Computed values

Q: What does r²SCAN give for Co3Si2Ge (P-3m1)?
A: The calculated band gap is 0.00 eV.

Q: What does DFT-LDA give for Ni$_2$AsSe$_2$ (No. 194)?
A: The density of states within about 0.2 eV of the Fermi level is 0.549 states/eV per atom.

Task: estimate the r²SCAN result for Mn$_3$Sb$_2$(10$\bar{1}$1) surface (No. 166) (13.4 Å thick film) (remark: doubtful).
Answer: surface energy 0.60 J/m²

Q: What does r²SCAN give for a zirconium-for-titanium substitution (7-fold site) in Ti$_5$Te$_4$ (No. 87) (1 out of 15)?
A: The substitution energy is -0.19 eV.

Task: estimate the r²SCAN result for a neutral vacant nitrogen site in Zr$_4$N (No. 221) (periodic cell with 40 atoms).
Answer: mean outward shift of the defect site's first shell of neighbours 0.054 Å and largest shift of a host atom 0.054 Å

Q: What does LDA+U give for a (100) film of CeCu2Si2 (about 8 Å thick, with La for the outermost Ce)?
A: The work function is 4.03 eV.

Q: What does GGA-PBEsol give for Al$_3$Ga$_4$As$_6$Sb (No. 8)?
A: The calculated gap between filled and empty levels is 0.000 eV.

Q: What does r²SCAN+rVV10 give for a neutral vacant tellurium site (next to 1 Mo and 2 Ta) in Mo$_3$TaSe$_6$Te$_2$ (No. 8) (periodic cell with 24 atoms) (remark: doubtful: the average over energy may be far from the value at the Fermi level itself, and can even change the other way)?
A: The density of states within about 0.4 eV of the Fermi level is 0.173 states/eV per atom.